* NaTh2AgSb2O2 (space group P-4m2), (112) surface: r²SCAN surface energy σ 0.65 J/m2
* hexagonal Ba5Sb3 (10-12) surface (space group P63/mcm): r2SCAN+rVV10 surface energy σ 0.57 J/m2
* orthorhombic FeGe3Ni2 (111) surface (space group Pnma): GGA-PBEsol surface energy σ 1.73 J/m2
* rhombohedral At4CsRb2Tl (01-18) surface (space group R-3m): r2SCAN+rVV10 surface energy σ 0.21 J/m2
* Sc2BC2F (space group Pnma), (111) surface: r²SCAN (remark: perhaps lowered by a distortion) surface energy σ 1.29 J/m2
* tetragonal FeNi4 (001) surface (space group I4/m): r²SCAN surface energy σ 2.51 J/m2
* orthorhombic scandium sesquitelluride (Sc2Te3) (space group Fddd), (100) face: r²SCAN surface energy σ 0.37 J/m2
* cubic Fe3Mn (111) surface (space group Pm-3m): r²SCAN surface energy σ 2.31 J/m2